Within r2SCAN, Tl₃AsSe₂S [Cm] is found to have a hole mass (harmonic mean over directions) of 0.445 m_e.
Within AM05, chalcopyrite ZnGeP₂ [I4̄2d] is found to have a hole mass (harmonic mean over directions) of 0.192 m_e. Experimentally, it has a hole mass of 0.5 m_e (chalcopyrite).
Rh2O3(II)-type In₂O₃ (under +4.5% shear between [010] and [100]) was studied in BLYP (remark: doubtful), where its hole mass (harmonic mean over directions) equals 2.471 m_e.
Within LDA, CdSn5O6 [P4mm] (remark: doubtful: the gap is so narrow that the bands may be inverted) is found to have a hole mass (harmonic mean over directions) of 1.439 m_e.
Within PBE, AgAuF4 [I4/mcm] (on the lattice of NaAuF4) is found to have a hole mass (harmonic mean over directions) of 3.180 m_e.
HgZnS2 [P63mc] (at 1.5 GPa) was studied in r2SCAN, where its hole mass (harmonic mean over directions) equals 0.295 m_e.
Within PBEsol, a 2D form of GaTe is found to have a hole mass (harmonic mean over directions) of 2.195 m_e and a mean in-plane Young's modulus of the sheet of 58.93 N/m.
Ba₂SnTiO₆ [Amm2] was studied in PBEsol (remark: doubtful), where its hole mass (harmonic mean over directions) equals 1.111 m_e.
Ca₂SrTi₃O₉ [Amm2] (-3% uniaxial strain parallel to [100]) was studied in PBE, where its hole mass (harmonic mean over directions) equals 1.261 m_e.
Within r2SCAN+D3(BJ), AgAlSSe [R3m] (remark: doubtful: the gap is so narrow that the bands may be inverted) is found to have a hole mass (harmonic mean over directions) of 0.374 m_e.
Hf2ZrSnO8 [Amm2] was studied in PBE (remark: doubtful), where its hole mass (harmonic mean over directions) equals 1.562 m_e.
Within LDA, Zr₃Si₅C₈ [P4̄] is found to have a hole mass (harmonic mean over directions) of 0.677 m_e.
Within PBE, ZrSiC2 [P63mc] is found to have a hole mass (harmonic mean over directions) of 0.235 m_e.
Pb₃Ti₂O₇ [I4/mmm] was studied in r2SCAN, where its hole mass (harmonic mean over directions) equals 0.481 m_e.
cubic perovskite YAlO3 [Pm-3m] was studied in PBEsol, where its hole mass (harmonic mean over directions) equals 0.729 m_e.
Within LDA, GaAl₂P₃ [C222] (-2% biaxial strain parallel to (010)) is found to have a hole mass (harmonic mean over directions) of 0.294 m_e.
Within PBEsol, Sc₂InY₂N₅ [Immm] is found to have a hole mass (harmonic mean over directions) of 0.425 m_e.
CsPbCl2Br [P4/mmm] (-2% uniaxial strain along [100]) was studied in PBE, where its hole mass (harmonic mean over directions) equals 0.185 m_e, its energy relative to the unstrained cell equals 2.542 meV/atom and its uniaxial stress, positive in tension equals -1.049 GPa.
Within PBEsol, SnGeSi2O8 [Pm] is found to have a hole mass (harmonic mean over directions) of 1.371 m_e.
K2AgAlCl6 [Fm-3m] (+1.6% biaxial strain in the (001) plane) was studied in PBE, where its hole mass (harmonic mean over directions) equals 1.036 m_e, its energy relative to the unstrained cell equals 1.587 meV/atom and its mean in-plane stress, positive in tension equals 0.569 GPa.
Within PBEsol, cubic perovskite PbHfO₃ (pressure: 4 GPa) is found to have a hole mass (harmonic mean over directions) of 0.465 m_e.
MgZn₂O₃ [Imm2] was studied in LAK, where its hole mass (harmonic mean over directions) equals 0.855 m_e.
InGaScAlO₆ [R3] (-1% uniaxial strain parallel to [0001]) was studied in LDA (remark: doubtful), where its hole mass (harmonic mean over directions) equals 2.298 m_e.
Within rVV10, SnGeSeTe [R3m] (remark: doubtful) is found to have a hole mass (harmonic mean over directions) of 0.211 m_e.
Within r2SCAN, ordered Mg₀.₂Zn₀.₈O [R3m] is found to have a hole mass (harmonic mean over directions) of 0.715 m_e.
ordered Si₂.₅Ge₀.₅N₄ [Pm] (biaxially strained by +3% in the (001) plane, cell otherwise fixed) was studied in LDA, where its hole mass (harmonic mean over directions) equals 1.020 m_e.
Within GLLB-SC, ordered ZnS₀.₇₅Te₀.₂₅ [Cm] (pressure: 8 GPa) (remark: doubtful) is found to have a hole mass (harmonic mean over directions) of 0.377 m_e.
Y₂ScIn₃N₆ [C2] (+2.4% strain along the [001] axis, no transverse cell relaxation) was studied in PBEsol (remark: doubtful), where its hole mass (harmonic mean over directions) equals 0.501 m_e.
AlGaP2 [P3m1] (+2% biaxial strain in the (0001) plane) was studied in PBE, where its hole mass (harmonic mean over directions) equals 0.276 m_e, its energy relative to the unstrained cell equals 8.576 meV/atom and its mean in-plane stress, positive in tension equals 3.407 GPa.
Cd2I3Cl [R-3m] (+1.6% biaxial strain in the (0001) plane, other dimensions held) was studied in vdW-DF-cx (remark: doubtful), where its hole mass (harmonic mean over directions) equals 0.761 m_e.
In₂ScAlN₄ [Cm] (+1% uniaxial strain parallel to [100]) was studied in WC, where its hole mass (harmonic mean over directions) equals 1.473 m_e, its energy relative to the unstrained cell equals 0.689 meV/atom and its uniaxial stress, positive in tension equals 1.577 GPa.
Pb₂LaNbO₆ [Pmm2] was studied in LDA (remark: doubtful), where its hole mass (harmonic mean over directions) equals 0.834 m_e.